compound & space group & system & theory & result \\
\hline
Si2N2O & Cmc21, orthorhombic & - & PBE & distance from Si to its farthest first-shell neighbor 1.743 Å \\
orthorhombic PtSi & - & under uniaxial strain of +2% in the [100] direction & PBE & distance from Si to its farthest first-shell neighbor 2.902 Å; average transverse strain -0.604 % \\